Compound & Case & Theory & Remark & Result \\
\hline
polar o-phase (Pca21) HfO2 (011) film with 8 layers of metal ions and vacuum on both sides & polar c axis, coverage of 3 NH3 per 37 Å² on each face & r2SCAN+rVV10 & not checked against measurements; includes the effect of the field from its faces' net charge; the bare film is only metastable; it may have no barrier to the lower form; only metastable & integral adsorption energy per NH3, starting from the uncovered film (negative for exothermic uptake) -1.200 eV \\
polar o-phase (Pca21) Hf0.5Zr0.5O2 (010) film with 6 layers of metal ions and vacuum on both sides & polar along c, Hf and Zr ordered in alternate layers, after adsorption of 2 HCl on each face of the 27 Å² cell & one-shot HSE06 on r2SCAN+rVV10 orbitals and geometries & not checked against measurements; the bare film is only metastable & integral adsorption energy per HCl, starting from the uncovered film (negative for exothermic uptake) -1.655 eV \\
polar o-phase (Pca21) ZrO2 (101) film with 8 layers of metal ions and vacuum on both sides & polar axis along c, 1×2 cell, OH⁻ added to the positive face and H⁺ to the negative face, 3 of each per 74 Å² cell & r2SCAN on r2SCAN+rVV10 geometries & not checked against measurements; includes the effect of the field from its faces' net charge; the bare film is only metastable & reaction energy ΔE per +/− charge pair deposited on the surfaces of the adsorbate-free slab, with H2O as reactant (negative if downhill) -2.565 eV \\